{"formula": "amorphous indium zinc oxide (In:Zn = 1:2 in atomic ratio) with interstitial hydrogen", "case": "28 sites able to capture electrons sampled, EF − E_CBM = 0", "xc": "r2SCAN", "remark": "a learned potential made the glass", "percentage of sites with q = +1 as the lowest-energy charge state [%]": 100}